DFT results

Within PBE, Li2TaNbO6 in R3, rhombohedral (-1.2% (0001) biaxial strain) is found to have a calculated energy band gap of 3.60 eV.

In2Ga2Se3Te in P3m1, trigonal (shear strain of +2.4% between the [11-20] and [0001] directions) was studied in HSE06, where its calculated energy band gap equals 0.59 eV.

CdHgTe2 in P3m1, trigonal (4 GPa) was studied in PBE, where its calculated energy band gap equals 0.16 eV.

LuVHg in Fmm2, orthorhombic was studied in PBEsol, where its calculated energy band gap equals 0.00 eV.

SnHfSiO6 in P2, monoclinic (-1% (001) biaxial strain) was studied in HSE06@PBE, where its calculated energy band gap equals 5.16 eV.

Within HSE06, rutile MgF2 in P42/mnm (+1.6% uniaxial strain along [110]) is found to have a calculated energy band gap of 9.09 eV. Experimentally, unstrained MgF2 (P42/mnm) has a band gap of 12.0 eV.

Within HSEsol, an atomically thin sheet of GeS (under an in-plane biaxial strain of +1%) is found to have a calculated energy band gap of 2.48 eV.

Within HSE06@PBE, ZrSnS4 in P-3m1, trigonal is found to have a calculated energy band gap of 1.71 eV.

Within LDA, Sn2WReS8 in Pmm2, orthorhombic is found to have a calculated energy band gap of 0.00 eV.

Within PBE0@PBE, an atomically thin sheet of Bi2S3 is found to have a calculated energy band gap of 2.31 eV.

Within PBEsol, Hf2Ag in I4/mmm, tetragonal (-1.5% (001) biaxial strain) is found to have a calculated energy band gap of 0.00 eV.

Hf5ZrN6 in P-3m1, trigonal was studied in LDA, where its calculated energy band gap equals 0.00 eV.

ScSn3Si4 in Pm-3m, cubic was studied in r2SCAN, where its calculated energy band gap equals 0.00 eV.

Within PBEsol, Sr2HfPbO6 in Fm-3m, cubic (3 GPa) is found to have a calculated energy band gap of 2.50 eV.

Within BLYP, Cu2InGaO4 in Pnnm, orthorhombic (+1% (100) biaxial strain) is found to have a calculated energy band gap of 0.18 eV.

Within r2SCAN0, Hf2TiS3Se3 in P3m1, trigonal is found to have a calculated energy band gap of 1.63 eV.

TiPBr in P-6m2, hexagonal (+1.5% (0001) biaxial strain) was studied in r2SCAN+rVV10 (remark: doubtful: so small a gap may close between the k-points), where its calculated energy band gap equals 0.03 eV.

Within GW (G0W0 from PBE), antifluorite K2O in Fm-3m, cubic (uniaxial strain ∥ [111]: +1.6%) is found to have a calculated energy band gap of 3.24 eV.

SiCO4 in Cmmm was studied in GW (G0W0 from PBE), where its calculated energy band gap equals 3.50 eV.

PbMgSeTe in P3m1, trigonal (4.5 GPa) was studied in WC, where its calculated energy band gap equals 0.56 eV.

Within rev-vdW-DF2, NbWMo2Se8 in P-6m2, hexagonal (uniaxial strain ∥ [1-100]: -0.75%) is found to have a calculated energy band gap of 0.00 eV.

Within PBE, La4N2O3 in P-6m2, hexagonal (4.5 GPa) is found to have a calculated energy band gap of 0.00 eV.

BaSrHf2O6 in P4/mmm, tetragonal was studied in HSE06, where its calculated energy band gap equals 5.22 eV.

Al6PAs3Sb2 in P3m1, trigonal (+1.6% (10-10) biaxial strain) was studied in HSE06@PBE, where its calculated energy band gap equals 0.81 eV.